Compound; Space group; System; Method; Static relative permittivity
Bi2InO4F; C2/m; -; PBEsol; 36.7
GeAl2O4; #40; -; PBEsol; 8.5
CsHO; Cmc21; +1.5% biaxial strain in the (001) plane; r2SCAN; 12.1
In6WO12; R-3; -1.5% biaxial strain in the (0001) plane; PBEsol; 35.7
RbKCsRhH6; #156; -; r2SCAN; 6.8
Al4SiC4; #186; +2.25% uniaxial deformation along [11-20]; PBEsol; 16.2
MgTiF6 (magnesium hexafluorotitanate); #225; -; r2SCAN; 6.0
KGaO2 (potassium metagallate); #194; at the lattice parameters of KScO2; LDA; 16.6